Relaxed structures from a DFT study of Be on Ga's site next to interstitial F in GaN (P63mc)

They can include metastable forms, forms that only their symmetry keeps from distorting, and reference structures, such as a clean host or a free molecule. Many lattices were held, and may come from another functional. Learned potentials proposed many of the starting structures, and made any amorphous part.

A supercell with the defect (1 Be, 1 F, 77 Ga and 78 N atoms), relaxed in r2SCAN:
157
Lattice="11.1438 -2.7574 5.1846 -1.592 -8.2721 10.3692 6.3679 -5.5148 -10.3692" pbc="T T T"
N 7.961 -6.424 -8.411
Ga 6.367 -7.346 -7.775
N 12.736 -7.358 -5.835
N 6.366 -7.333 -5.824
N 9.554 -7.341 -5.838
N 4.792 -4.57 -5.802
Ga 6.356 -9.167 -5.186
Ga 9.551 -9.18 -5.192
Ga 4.778 -6.414 -5.175
Ga 7.961 -6.419 -5.187
Ga 11.149 -6.436 -5.192
N 9.552 -9.191 -3.235
N 12.739 -9.204 -3.234
N 15.916 -9.189 -3.224
N 6.337 -9.148 -3.235
N 4.778 -6.386 -3.223
N 7.969 -6.436 -3.234
N 11.156 -6.449 -3.238
N 3.189 -3.674 -3.237
N 6.429 -3.589 -3.155
Ga 4.764 -10.093 -2.592
Ga 11.149 -10.115 -2.598
Ga 14.328 -10.127 -2.59
Ga 7.923 -10.04 -2.588
Ga 9.558 -7.354 -2.592
Ga 12.742 -7.366 -2.597
Ga 6.36 -7.319 -2.591
Ga 15.927 -7.349 -2.576
Ga 7.982 -4.601 -2.586
Ga 4.826 -4.533 -2.579
N 6.365 -12.864 -0.641
N 4.776 -10.108 -0.637
N 7.956 -10.107 -0.636
N 11.145 -10.118 -0.644
N 14.336 -10.106 -0.636
N 6.372 -7.354 -0.637
N 9.557 -7.362 -0.638
N 12.739 -7.361 -0.642
N 3.188 -7.347 -0.639
N 4.783 -4.592 -0.63
N 7.976 -4.619 -0.629
N 11.141 -4.61 -0.643
N 3.189 -1.843 -0.637
Ga 11.151 -11.96 -0.009
Ga 4.77 -11.946 0.005
Ga 7.952 -11.949 0.01
Ga 14.326 -11.949 -0.005
Ga 3.184 -9.188 -0.005
Ga 6.364 -9.189 0.012
Ga 9.554 -9.197 0.002
Ga 12.738 -9.197 -0.004
Ga 4.785 -6.428 -0.003
Ga 7.965 -6.446 0.011
Ga 11.147 -6.443 0
Ga 14.325 -6.432 -0.01
Ga 3.193 -3.686 0.004
Ga 6.388 -3.679 -0.006
Ga 9.555 -3.691 0.006
Ga 1.597 -0.91 0.011
N 11.142 -11.951 1.942
N 12.734 -9.192 1.949
N 1.595 -6.417 1.936
N 4.793 -6.431 1.95
N 4.775 -11.941 1.959
N 7.958 -11.949 1.956
N 14.323 -11.931 1.951
N 3.181 -9.186 1.955
N 6.366 -9.196 1.964
N 9.55 -9.195 1.955
N 7.959 -6.445 1.967
N 11.146 -6.435 1.955
N 3.184 -3.673 1.952
N 6.369 -3.681 1.953
N 9.535 -3.679 1.959
Ga 6.363 -12.857 2.61
Ga 9.554 -12.881 2.569
Ga 12.736 -12.866 2.581
Ga 4.776 -10.106 2.607
Ga 7.959 -10.112 2.607
Ga 11.143 -10.114 2.585
Ga 14.336 -10.091 2.59
Ga 6.369 -7.364 2.616
Ga 9.553 -7.359 2.599
Ga 12.737 -7.363 2.589
Ga 3.187 -7.327 2.553
Ga 1.586 -4.58 2.585
Ga 4.776 -4.593 2.589
Ga 7.949 -4.604 2.599
Ga 11.111 -4.597 2.597
Ga 3.195 -1.829 2.573
Ga 6.37 -1.84 2.577
N 14.329 -15.628 4.544
N 9.555 -12.876 4.525
N 12.739 -12.87 4.539
N 11.143 -10.11 4.535
N 3.165 -7.302 4.502
N 12.739 -7.347 4.54
N 1.582 -4.565 4.535
N 4.774 -4.596 4.545
N 11.149 -4.592 4.549
N 6.356 -12.843 4.563
N 4.736 -10.075 4.574
N 7.952 -10.113 4.556
N 6.361 -7.378 4.576
N 9.552 -7.354 4.551
N 7.961 -4.606 4.554
Ga 3.095 -9.15 5.017
Ga 12.734 -14.713 5.174
Ga 7.97 -11.954 5.188
Ga 11.141 -11.95 5.164
Ga 9.55 -9.195 5.187
Ga 12.733 -9.187 5.172
Ga 1.573 -6.396 5.166
Ga 4.772 -6.438 5.181
Ga 7.953 -6.446 5.198
Ga 11.144 -6.433 5.185
Ga 6.369 -3.682 5.181
Ga 9.551 -3.676 5.191
Ga 4.78 -11.903 5.261
Ga 6.359 -9.22 5.271
N 2.713 -8.941 6.972
N 12.74 -14.722 7.127
N 7.994 -11.975 7.139
N 11.142 -11.947 7.116
N 9.59 -9.189 7.135
N 4.758 -6.458 7.138
N 7.939 -6.456 7.149
N 11.137 -6.424 7.135
N 1.505 -6.335 7.118
N 6.439 -9.301 7.218
F 4.193 -9.239 7.257
Ga 12.719 -12.88 7.73
Ga 9.567 -12.888 7.772
Ga 1.461 -10.162 7.816
Ga 8.036 -10.142 7.796
Ga 11.165 -10.111 7.766
Ga 6.354 -7.438 7.784
Ga 9.549 -7.354 7.775
Ga -0.033 -7.327 7.778
Ga 3.085 -7.17 7.791
Be 5.169 -10.337 7.947
N 4.845 -10.16 9.641
N 12.681 -12.883 9.676
N 7.996 -10.128 9.749
N 11.148 -10.106 9.723
N 3.177 -7.356 9.71
N 6.371 -7.365 9.736
N 9.554 -7.348 9.729
Ga 3.252 -9.228 10.29
Ga 11.118 -11.944 10.354
Ga 6.38 -9.216 10.352
Ga 9.559 -9.184 10.375
N 11.096 -11.927 12.311
N 3.198 -9.198 12.268
N 6.367 -9.19 12.314
N 9.531 -9.174 12.326
Ga 7.948 -10.11 12.958
